Computed values

## MgBe₂Se₃ in Cmc2₁
r2SCAN results
heat of formation: -1.08 eV per atom